r2SCAN+rVV10 predicts that a bilayer of ZrSSe (Se-Zr-S from the bottom) on GaSe with its upper layer shifted 5/6 of the cell's long diagonal from AbbA AcB stacking (sites lettered from the bottom, anions in capitals, strained to a common lattice, AbbA BaC is at 1/3) (remark: not checked against measurements) has an energy relative to AbbA BaC stacking of 35.45 meV per unit cell, an interlayer spacing between the facing atomic planes of 3.545 Å and an electrostatic potential step (vacuum above minus below) of -46.7 mV. HSE06-D3(BJ) on r2SCAN+rVV10 geometries predicts that a GaSe/HfSSe van der Waals heterostructure with GaSe below and HfSSe above, AbbA CbA stacked, HfSSe sequence S-Hf-Se from the bottom (bottom-up stacking notation, uppercase anions, strained into a commensurate 1×1 cell) (remark: not checked against measurements; sensitive to the layer spacing, which this method didn't relax) has an energy relative to AbbA BaC stacking of -15.83 meV per unit cell. HSE06-D3(BJ) on r2SCAN+rVV10 geometries gives a bilayer van der Waals heterostructure of CdCl2 on GaSe in the antiparallel AbbA CbA configuration (bottom-up stacking notation, uppercase anions, strained into a commensurate 1×1 cell) (remark: not checked against measurements; sensitive to the layer spacing, which this method didn't relax) an energy relative to AbbA BaC stacking of -1.85 meV per unit cell.